Q: What does r²SCAN+rVV10 give for an Ag(001)/rutile-structured TiO₂(110) stack (remark: this method failed a lab check: a work of adhesion's change between two substrates)?
A: The reversible work per unit area to separate the interface into two free surfaces is 0.79 J m⁻², the work of adhesion (limited to the metal's work of cohesion) is 0.79 J m⁻² and the θc is 113 °.

Q: What does r²SCAN shifted to the HSE06 gap give for Ba₃K₄O₈Pa (C2/m, No. 12)?
A: The optical constant n at 589 nm is 2.00.

Task: estimate the r2SCAN result for FeGeO₆Sr₂ (Fm3̄m, No. 225).
Answer: quadratic spin-wave dispersion coefficient 161 meV Å² and micromagnetic exchange constant 2.3 pJ/m

Q: What does r²SCAN + spin-orbit coupling give for GaGeSe (R3̄m, No. 166) (remark: The undoped crystal's own electrons and holes change the coefficient by 10 μV/K or more up to 10¹⁸ per cm³ at 900 K, and the second set's often at heavier doping and lower temperature too. Those values hang on the gap, and on giving electrons and holes the same relaxation time. r2SCAN usually makes a gap too narrow. HSE06 gives these bands a gap of 0.98 eV)?
A: The intrinsic S at room temperature (DOS scattering model) is -1025 uV/K.